Q: What does LDA give for CO2 (Pbcn) (at 4 GPa)?
A: The computed energy band gap is 6.51 eV.

Q: What does r2SCAN give for In3Ga3N2As4 (P3m1)?
A: The computed energy band gap is 0.00 eV.

Task: estimate the PBEsol result for NbAl2Co (I4/mmm) (NM calculation).
Answer: computed energy band gap 0.00 eV

Task: estimate the PBEsol result for Si5Ge3C2 (Cm) (at 12 GPa).
Answer: computed energy band gap 0.00 eV

Q: What does HSEsol give for C10H12P2O4 (P-1) (P = 1 GPa)?
A: The computed energy band gap is 4.53 eV.

Q: What does HISS give for Cu9In2Ge (P4/mmm)?
A: The computed energy band gap is 0.00 eV.

Q: What does HSEsol give for TiZn2Al5 (C2/m) ((010)-plane biaxial strain: +2%)?
A: The computed energy band gap is 0.00 eV.

Task: estimate the HSEsol+SOC result for La3Zn4Si2 (P-62m) (lattice fixed to that of Sc3Zn4Si2).
Answer: computed energy band gap 0.00 eV

Q: What does HSE06 give for Cd2SnSiP4 (I-4)?
A: The computed energy band gap is 2.02 eV.

Q: What does HSE06 give for Ir6Ge2Si (P-62m)?
A: The computed energy band gap is 0.00 eV.

Task: estimate the TASK result for Cd2HgZnSeTe3 (Pmm2).
Answer: computed energy band gap 1.31 eV

Q: What does PBEsol give for Sc3Mn2IrSnGe2 (Amm2) (+3% uniaxial strain along [010])?
A: The computed energy band gap is 0.00 eV.